DFT results

Within PBEsol on HSE06 geometries, interstitial C next to interstitial O in diamond cubic Si in Fd-3m (charge +1, spin 1/2, about Cs symmetry, nucleus: Si with 4 Si at 2.33 to 2.36 Å, 5.15 Å from the atom with the most spin, mean of 2 alike) (remark: sensitive to the k-mesh) is found to have a net spin on the atom (in its Voronoi cell) of 0.013 electrons.